Computed values

With r2SCAN on r2SCAN+rVV10 geometries, we obtain for the reaction Ca-O + H2O → Ca-OH + H-O of one molecule with one Ca-O bond in CaMgSi₂O₆ glass (at one 2.36 Å bond picked as typical, with the attacked Ca bonded to 6 O, and the leaving O to 1 Si, 1 Mg and 1 Ca at angles of 104° and 129° to the bond) (remark: the same calculation in r2SCAN+rVV10 missed its lab check on reaction energies; a learned potential made the glass; other bonds change too; the search is unsure in glasses with a metal; the attacked bond doesn't fully break) an energy of the product minus that of the free molecule plus the empty glass of 0.88 eV.